Q: What does ωB97M-V/SMD//B3LYP-D4 with no outer waters give for aqueous [Co(C2H7NO)2(H2O)2]³⁺ (octahedral, singlet, ligand bound by 2 alcohol OH and 2 amine N, protonated at coordinated alcohol O ×2; ligand, in any protonation state: ethanolamine)?
A: The intrinsic atomic orbital charge on Co is 1.39 e, the mean intrinsic atomic orbital charge per ethanolamine ligand is 0.60 e, the mean intrinsic atomic orbital charge per water ligand is 0.21 e and the intrinsic atomic orbital charge on the most positive H is 0.457 e.